First-principles data

Q: What does HSE06 ΔSCF on r2SCAN geometries give for a metal with a share of the trapped electrons at an O vacancy holding one H (charge -1; with two electrons trapped on metals) in low-density a-InGaZnO4 model with ρ = 4.75 g·cm⁻³ (remark: not checked against measurements; a learned potential made the glass; without the cell's charged background, about 0.2 eV higher per unit of positive charge; some sites may ionize in a larger cell; some sites aren't minima in HSE06; most sites are probably less stable than at charge +1)?
A: The mean shift in Ga 2p core-electron binding energy (ΔCEBE) across 5 sites where the atom is gallium, measured from that element's average in the defect-free film is -0.72 eV, the Ga 2p BE shift vs. the defect-free film's Ga mean (lowest of 5 Ga sites) is -1.12 eV and the XPS binding-energy shift of Ga 2p from the gallium average in the defect-free film (highest value among 5 sites where the probed atom is Ga) is 0.00 eV.